Computed values

formula & system & theory & remark & result \\
\hline
SiHCl_ads → SiH_ads + Cl_ads on silicon-terminated Mo3Si(110) & - & optB88-vdW//rev-vdW-DF2 & the same calculation in rev-vdW-DF2 missed its lab check & Ea from the adsorbed reactant 0.38 eV \\
reaction Si(CH3)2(N(C(CH3)(NCH3))(CH3))* → Me-amd* + Si(CH3)2* on Ni(111) & Me-amd: N,N'-dimethylacetamidinate & rev-vdW-DF2 & this method missed its lab check & Ea from the adsorbed reactant 0.30 eV \\
elementary step CH3N(CH2)CHCHN(CH2)CH2* → CH3N(CH)CHCHN(CH2)CH2* + H* on the Ni-terminated (100) surface of δ-Ni2Si (axes b < a < c) & - & rev-vdW-DF2 & this method missed its lab check & Ea from the adsorbed reactant 0.88 eV \\
I loss from SiFI3* to give SiFI2* and I* on the Si-terminated (10-11) facet of hexagonal-phase MoSi2 & - & r2SCAN+rVV10//rev-vdW-DF2 & the same calculation in rev-vdW-DF2 missed its lab check & Ea from the adsorbed reactant 0.65 eV; transition-state energy referenced to the vapour-phase reactant -0.05 eV \\
decomposition of adsorbed SiHOC(CF3)(CHC(CF3)(O)) to adsorbed hfac and SiH on Rh(211) & hfac: hexafluoroacetylacetonate & rev-vdW-DF2 & this method missed its lab check; a lower path, on which other bonds change too, may exist; the saddle is mainly another motion than the bond's breaking & Ea from the adsorbed reactant 0.94 eV \\
splitting of an adsorbed C2H6 molecule into 2 CH3 adspecies on Mo(321) & - & RPBE//rev-vdW-DF2 & the reactant is unbound in this method, so this means little & Ea from the adsorbed reactant 1.78 eV \\
Al(CH3)BrCl_ads → Al(CH3)Cl_ads + Br_ads on aluminum-terminated Al3Ti(110) & - & rev-vdW-DF2 & this method missed its lab check; the top lies below the separated reactants or products & Ea from the adsorbed reactant 0.13 eV; transition-state energy referenced to the vapour-phase reactant -1.69 eV \\
the reaction CH2CO* → CH2C* + O* on Co(0001) & - & rev-vdW-DF2 & this method missed its lab check & Ea from the adsorbed reactant 0.83 eV; transition-state energy referenced to the vapour-phase reactant -0.61 eV \\
reaction Cu(hfac)(vtms)* → Cu(hfac)* + vtms* on Al-terminated θ-CuAl2(001) precovered with 5.5 CH3 per nm² & 1.83 nm² cell, hfac: hexafluoroacetylacetonate, vtms: vinyltrimethylsilane, SiC5H12 & rev-vdW-DF2 & this method missed its lab check on clean surfaces' barriers; the surface itself rearranges; the layer rearranges into a higher form than its reference, and a lower one may exist; it may split as it lands; the saddle has no imaginary mode on a rigid slab; further bonds break past the saddle & Ea from the adsorbed reactant 1.16 eV \\
dissociation of adsorbed CH3CCHC into adsorbed CH2CCHC and H on the Ni/Si-terminated NiSi(111) surface & - & RPBE//rev-vdW-DF2 & - & Ea from the adsorbed reactant 1.58 eV \\
MoOCl2_ads → MoOCl_ads + Cl_ads on silicon-terminated Mo5Si3(110) & - & rev-vdW-DF2 & this method missed its lab check; the barrier may be too low, as DFT didn't follow the whole path; the saddle is mainly another motion than the bond's breaking & Ea from the adsorbed reactant 0.85 eV \\
reaction dmpd* → CH3C(CH2)CHC(CH2)CH2* + H* on Ru(10-15) & dmpd: 2,4-dimethylpentadienyl & rev-vdW-DF2 & this method missed its lab check & Ea from the adsorbed reactant 0.77 eV \\
dissociation of adsorbed CH3N(CH3)CH2CHN(CH3)CH3 into adsorbed CH3N(CH3)CH2CN(CH3)CH3 and H on the Al/Ni-terminated NiAl(110) surface & - & RPBE//rev-vdW-DF2 & - & Ea from the adsorbed reactant 1.06 eV \\
WO(C2H4)Cl3* → WOCl3* + C2H4* on W(110) & - & r2SCAN+rVV10//rev-vdW-DF2 & the same calculation in rev-vdW-DF2 missed its lab check; a bond is so stretched that an adsorbate may be little more than its pieces; the barrier may be far too high, as the path may not begin at the reactant's lowest pose; only an estimate, as no saddle converged & Ea from the adsorbed reactant 1.54 eV \\
the reaction cyclo[CH(SiCl3)CHCHCHCH]* → (Cp)* + SiCl3* on Si-terminated C54-TiSi2(111) & - & optB88-vdW//rev-vdW-DF2 & the same calculation in rev-vdW-DF2 missed its lab check; a lower path, on which other bonds change too, may exist & Ea from the adsorbed reactant 1.25 eV; transition-state energy referenced to the vapour-phase reactant 0.35 eV \\
HCHO_ads → CH2_ads + O_ads on silicon-terminated NbSi2(10-12) & - & rev-vdW-DF2 & this method missed its lab check; the surface itself rearranges & Ea from the adsorbed reactant 0.85 eV; transition-state energy referenced to the vapour-phase reactant -1.06 eV \\